First-principles data

crystal	theory	remark	adsorption energy at the step's foot, from the free atom (negative if bound) [eV]
isolated Cu adatom at an W-alloyed close-packed step edge on Cu(100) (W in alternate edge sites)	r2SCAN+rVV10	this method missed its lab check on metal adatoms; the added element's arrangement is assumed	-4.009
one adsorbed Ir atom at a B-type step (triangular microfacet) of Ir(111) with an alternating Ir–Ge step edge	r2SCAN+rVV10	this method missed its lab check on metal adatoms; the adatom is metastable, as it's lower once it enters or rearranges the surface; the added element's arrangement is assumed	-6.493